Calculated properties

| Formula | Space group | Case | Method | Remark | Result |
|---|---|---|---|---|---|
| hafnium zirconate | Pc, no. 7 | Sc–Sr complex (Sc$_\text{Hf}$–Sr$_\text{Hf}$), polar orthorhombic phase, Hf and Zr in alternate (001) planes, charge 0, spin 1/2, about C1 symmetry, nucleus: O with 1 O at 2.08 Å, 2 Zr at 2.19 to 2.32 Å and 2 Hf at 2.20 to 2.25 Å, 2.08 Å from the atom with the most spin | DD-PBE0 on HSE06 geometries | a lower, rearranged state exists | Fermi contact hyperfine coupling a$_{iso}$ of ¹⁷O -69.3 MHz; ¹⁷O dipolar hyperfine coupling T (A∥ = a$_{iso}$ + 2T) -57.3 MHz; ¹⁷O quadrupolar coupling constant C$_Q$ -5.29 MHz; net spin within the atom's Voronoi cell 0.347 electrons |
| amorphous oxide with a metal composition of In:Ga:Zn = 3:2:1 | - | O atom (bonded to 3 In and 1 Zn; 2.98 Å from the defect) at an O vacancy (charge +2; the missing O was bonded to 1 In and 2 Ga; nearest metals Ga at 1.7 Å, In at 2.3 Å, Ga at 2.9 Å, Ga at 3.0 Å and In at 3.5 Å) | LAK on r²SCAN geometries | such values missed their lab check; a learned potential made the glass; the sign means little, as η is near 1 | ¹⁷O quadrupole coupling constant (C_Q) -1.79 MHz |
| baddeleyite-type hafnium dioxide | - | Ca–Cu complex (Ca$_\text{Hf}$–Cu$_\text{i}$), charge -3, atom: Ca with 7 O at 2.27 to 2.38 Å and 1 Cu at 2.58 Å, part of the defect | r²SCAN | - | Ca Bader charge q (ground state) 1.52 e |
| C-doped InSb (F-43m, 9.0×10²⁰ cm⁻³, 6.25% of Sb sites substituted) | - | periodically repeated neutral dopants, r2SCAN+rVV10 lattice constants of the pristine host, site symmetry -43m | r²SCAN | not checked against measurements | mean bond distance between the carbon atom and its first neighbours 2.264 angstrom; off-site displacement of the carbon atom 0.00 angstrom; ⟨d$_{NN}$⟩ of the replaced atom in the pure host 2.824 angstrom |
| Ta(110) surface, no adsorbates or surface termination groups | - | reaction BCl3 → BCl2* + Cl* (dissociative adsorption), slab model with a 1.23 nm² lateral cell | rev-vdW-DF2//r²SCAN+rVV10 | not checked against measurements | pre-reaction adsorption energy, negative when bound -2.18 eV; energy change on going from the separated reactants to the product -3.37 eV; E(product, best site found) − E(separated reactants) -3.57 eV |
| the gas-phase dissociative ionization e⁻ + FeCl(CO)3 → Fe(CO)3 + Cl⁺ + 2 e⁻ | - | - | CCSD(T)//ωB97X-D3(BJ) | not checked against measurements; some of this molecule's thresholds have a large triples correction; a ground state's spin is unsure; spin-contaminated | thermochemical onset at 0 K 16.50 eV |
| amorphous Ga-Zn oxide (Ga:Zn = 1:1) | - | Zn atom (bonded to 4 O at 1.94 to 2.02 Å) (the higher in coupling of 2 such), defect-free, quenched sample 5 | r²SCAN | such values missed their lab check; a learned potential made the glass | ⁶⁷Zn quadrupolar coupling constant C_Q 23.9 MHz; quadrupolar asymmetry parameter η$_Q$ 0.36 |
| iridium monosilicide | Pnma, no. 62 | Cd dopant on a Si site (Cd$_\text{Si}$) | RPBE on r²SCAN geometries | not checked against measurements | Cd impurity formation energy, referenced to bulk Cd and bulk Si 2.79 eV |